Task: estimate the DFT (r2SCAN) result for V_O with added H near the a-HfO2/a-In2O3 interface (1.3 Å deep in a-In2O3, measured from interface 1) (remark: one site in one model; a nearby site is lower; a lower state of another sort isn't counted; a lower structure may be missing; the passivant doesn't stay bonded at the defect; its depth differs with its charge; not checked against measurements).
Answer: passivation reaction energy (negative if exothermic) exchanging atoms with H2 molecules (Fermi level at mid-gap of amorphous In2O3) -1.72 eV

Task: estimate the DFT (r2SCAN) result for O vacancy decorated with 2 H atoms near the amorphous HfO2/amorphous InGa3Zn2O8 interface (0.1 Å deep in a-HfO2, measured from interface 2) (remark: one site in one model; the defect moves or rebonds away from this site; a lower structure may be missing; the passivant doesn't stay bonded at the defect; includes a wider rearrangement of the stack; not checked against measurements).
Answer: passivation reaction energy (negative if exothermic) exchanging atoms with H2 molecules (Fermi level at mid-gap of amorphous InGa3Zn2O8) -1.88 eV

Q: What does DFT (r2SCAN) give for a Si dangling bond (Si_3≡Si•) with added H near the SiO2/Si(001) interface (distance from interface 2 into the Si: 0.8 Å) (remark: one site in one model; a lower structure may be missing; the same calculation in HSE06 missed its lab check)?
A: The passivation reaction energy (negative if exothermic) exchanging atoms with H2 molecules (Fermi level at mid-gap of Si) is -1.09 eV.

Q: What does HISS give for O vacancy decorated with 2 H atoms near the amorphous SiO2/amorphous InGaZnO4 interface (0.7 Å deep in a-InGaZnO4, measured from interface 2) (remark: one site in one model; a lower structure may be missing; the passivant doesn't stay bonded at the defect; includes a wider rearrangement of the stack; an unsure charge correction; its depth differs with its charge; not checked against measurements)?
A: The passivation reaction energy (negative if exothermic) exchanging atoms with H2 molecules (Fermi level at mid-gap of amorphous InGaZnO4) is -3.74 eV.